When tetragonal ordered CdSe0.2S0.8 [I-4] is calculated with derived from HSE06 and from an estimate of the branch point (r²SCAN), the E_BP − E_VBM (shifted) is 1.722 eV. When Ca5Ga2As6 [Pbam] is calculated with derived from HSE06 and from an estimate of the branch point (r²SCAN), the E_BP − E_VBM (shifted) is 0.166 eV.